According to SOGGA, GaGeMg$_2$(010) (P2$_1$/m) (6.0-Å-thick slab) (remark: doubtful: it includes the strain energy of another functional's geometry) has an E$_{surf}$ of 0.91 J/m2.
At the BEEF-vdW level, Co$_2$GeNi$_2$Si$_3$(110) (Fmm2) (11.0-Å-thick slab) (remark: doubtful: it includes the strain energy of another functional's geometry) shows an E$_{surf}$ of 1.24 J/m2.
According to r2SCAN+rVV10, CoGe$_2$Ti$_2$(100) (P4/mbm) (12.1-Å-thick slab) has an E$_{surf}$ of 2.11 J/m2.
According to SevenNet-0 (machine-learned potential), Ga$_5$Ti$_4$V(110) (P4/mmm) (7.7-Å-thick slab) has an E$_{surf}$ of 1.52 J/m2.
At the r2SCAN level, the (001) surface of Bi5Se8 (F-43m) (11.9 Å film) shows an E$_{surf}$ of 0.16 J/m2.
According to LDA, the (001) surface of Y2Pt2In3 (C2/m) (20.3 Å film) (remark: doubtful: it includes the strain energy of another functional's geometry) has an E$_{surf}$ of 1.28 J/m2.
At the r2SCAN level, ordered W$_{1.5}$Mo$_{0.5}$Cr(110) (P4/mmm) (4.3-Å-thick slab) shows an E$_{surf}$ of 3.24 J/m2.
At the HSE06 level, the (10-10) surface of Co3Zn (R-3m) (5.8 Å film) (remark: doubtful: it includes the strain energy of another functional's geometry) shows an E$_{surf}$ of 1.72 J/m2.